Compound & Space group & System & Theory & Remark & Result \\
\hline
layer of (100)-oriented o-Hf$_{0.5}$Zr$_{0.5}$O$_2$ with an amorphous SiO$_2$ underlayer & - & Zr atom (bonded to 6 O at 1.98 to 2.41 Å; 7.3 Å from the defect's centre; 1.5 Å into the orthorhombic Hf0.5Zr0.5O2 from the interface) at an O vacancy with added H (charge +3; 1.4 Å into the amorphous SiO2 from the interface) in a stack & HSE06 ΔSCF & atoms' shifts narrowly missed their lab check; one small model of the interface; the alloy is an ordered stand-in; includes a wider rearrangement of the stack; atoms move off their sites; the passivant doesn't stay bonded at the defect & core-level Zr 3d binding-energy shift (relative to the same atom without the defect) 0.63 eV \\
amorphous mixed oxide of indium, gallium and zinc in the atomic proportions 1:1:2 & - & O atom (neighbours Zn at 1.92 Å (which has 4 O), Zn at 1.97 Å (4 O), Zn at 2.01 Å (4 O), In at 2.29 Å (6 O)), non-defective cell, melt-quench realization 6, spectrum broadened by 1 eV, photon energies calibrated using the experimental ZnO peak & LAK with a full core hole on r2SCAN geometries & not checked against measurements; a learned potential made the glass & peak cross-section of the O K-edge absorption (1st of 2 peaks) 1.03 Mb; peak cross-section of the O K-edge absorption (2nd of 2 peaks) 0.66 Mb \\
polar orthorhombic (Pca21) HfO2 with Mg on 6.25% of the cation sites and compensating vacancies on 3.12% of the O sites & - & clamped to the polar phase's (111) plane at -2% biaxial strain, in its own lowest orientation, one quasi-random Hf30Mg2O62 cell & HSE06 on r2SCAN+rVV10 geometries & not checked against measurements & computed band gap (counting any defect levels) 5.5 eV \\
a free-standing (100) film of 6 cation layers cut from polar orthorhombic (Pca21) HfO2 & - & polar axis c, with 2 NH3 taken up on each face per 25 Å² cell & one-shot HSE06 on r2SCAN+rVV10 orbitals and geometries & not checked against measurements; the bare film is only metastable; it may have no barrier to the lower form; only metastable & energy change from the bare film (per NH3 taken up, negative if favorable) -0.726 eV \\
SiF$_4$ adsorbed on the Si-terminated Mo$_3$Si(110) surface precovered with 14.8 Si atoms/nm² & - & periodic surface cell of 1.35 square nanometres & rev-vdW-DF2 & the layer has a lower arrangement that the search missed & longest F-Si bond length within the adsorbate 1.58 Å \\
alpha-quartz SiO$_2$ & P3$_2$21, trigonal & As$_{\mathrm{Si}}$-Al$_{\mathrm{Si}}$, energetically preferred configuration in each charge state & HSE06 & its two charges lie on unlike sites or axes; not checked against measurements & transition level above valence band (+1/0) 0.43 eV; pressure coefficient of the transition level's height above the valence band (+1/0) 8 meV/GPa; pressure coefficient of the transition level's depth below the conduction band (+1/0) 97 meV/GPa \\
AlN(0001) with H covering the rest of the surface & - & reaction SiH2Cl2(g) + NH2* → NH(SiH2Cl)* + HCl(g) (exchange with a surface group; the molecule's Si atom gives one of its own H atoms to the leaving group, and takes the surface's) at a surface Al atom, H on three top atoms in four, a neighbouring Al bears H, 1.00 nm² cell & r2SCAN+rVV10 & not checked against measurements; the surface rearranged as it relaxed & reaction energy (from the separated reactants to the separated products) -0.11 eV \\
gaseous NbCl5(NMe3) & - & name: pentachloro(trimethylamine)niobium & ωB97X-D3(BJ) & - & Hirshfeld charge on the Nb atom 0.72 e; least positive Hirshfeld charge on one Cl atom -0.19 e; most positive Hirshfeld charge on one Cl atom -0.13 e; Hirshfeld charge on the trimethylamine ligand 0.16 e \\
pristine Rh(111) & - & C atom (in CO; bonded to O, and to 3 Rh of the surface) of the adsorbed product of the step Ni(CO)4 → Ni(CO)3* + CO*, coverage = 1.01/nm2 & RPBE ΔSCF on r2SCAN+rVV10 geometries & not checked against measurements; the product may have lower forms & core-level C 1s binding-energy shift (relative to C bonded to O and Ni in gaseous Ni(CO)4, after adding the adsorbate-free surface's work function) -3.48 eV \\
Mo$_3$Al & Pm$\bar{3}$n, cubic & point defect Ga$_{\mathrm{Mo}}$ & RPBE on r2SCAN geometries & not checked against measurements & solution energy (against bulk Ga and bulk Mo) 1.29 eV \\
pristine Co(0001) & - & surface Co atom (bonded to 9 Co, and to Cl of the adsorbate; 0.1 Å above the adsorbate-free surface's top heavy atom; one of 6 alike) beside reacted AlMeCl2 (split into CH3Al (on Co) and 2 × Cl (on Co)), coverage = 1.19/nm2 & PBEsol ΔSCF on r2SCAN+rVV10 geometries & its lab check passed, but had no case like this; its calibration, in a metal, may not carry over; other products may be lower; about the mean of a spin-split line & core-level Co 2p3/2 binding energy (from the Fermi level, calibrated to one measured line) 778.13 eV \\
vacuum-separated Hf$_{0.5}$Zr$_{0.5}$O$_2$ (010) slab containing 6 cation planes and constructed from the non-centrosymmetric orthorhombic structure (space group Pca2_1) & - & polar along c, Hf and Zr ordered in alternate layers, after adsorption of 2 HF on each face of the 27 Å² cell & HSE06 on r2SCAN+rVV10 geometries & not checked against measurements; the bare film is only metastable & energy change from the bare film (per HF taken up, negative if favorable) -2.211 eV \\
HfSiO4 & I41/amd & Y on Hf's site next to a vacancy of O, charge -1, atom: Y with 7 O at 2.22 to 2.40 Å, part of the defect & r2SCAN ΔSCF & such values missed their lab check, which had only other elements & core-level Y 3d binding-energy shift (relative to Y on Hf's site at charge -1) 0.12 eV; initial-state part of the Y 3d shift (relative to Y on Hf's site at charge -1) 0.36 eV; final-state (screening) part of the Y 3d shift (relative to Y on Hf's site at charge -1) -0.24 eV \\
OH/H-terminated Si$_{0.5}$Ge$_{0.5}$(100) (OH on Si and H on Ge of each dimer, alternating sides along the row) & - & Cl atom (bonded to Hf; one of 4 alike) of intact adsorbed HfCl4, coverage = 0.82/nm2 & PBEsol ΔSCF on r2SCAN+rVV10 geometries & not checked against measurements; one random arrangement of the alloy & core-level Cl 2p3/2 binding-energy shift (relative to Cl bonded to Hf in gaseous HfCl4) -2.07 eV \\
hexagonal La$_2$O$_3$(0001) hydroxylated to 10.0 OH groups/nm² & - & Cl atom (in Cl3Si; bonded to Si; one of 3 alike) of reacted SiCl4 (split into Cl3Si (on O) and Cl (on La)), coverage = 0.83/nm2 & r2SCAN on r2SCAN+rVV10 geometries & one of several forms of this termination; the surface is metastable, as it has a lower form; other products may be lower & Bader charge of Cl (ground state) -0.76 e; range of the initial-state Cl 2p3/2 shifts over the like atoms (highest less lowest) 0.14 eV \\
Si$_2$H$_6$* → SiH$_3$SiH$_2$* + H* step on CsCl-type RuSi(110) with Ru/Si termination and a PF$_3$ precoverage of 3.1 nm⁻² & - & periodic surface cell of 0.97 square nanometres & harmonic transition-state theory on rev-vdW-DF2 & this method missed its lab check on clean surfaces' barriers; an adsorbate has partly split & log10 of the backward rate constant in s⁻¹ (300 °C, per site at unit coverages) 4.6 \\